When Au2 O7 V2 in No. 15 (gap: own, wavelength: 365, period: 100, width: 30, height: 150) is calculated with r2SCAN+U, with independent particles, the 365 nm refractive index (RI) of the film is 2.60 and the imaginary part of the film's refractive index at 365 nm is 0.62.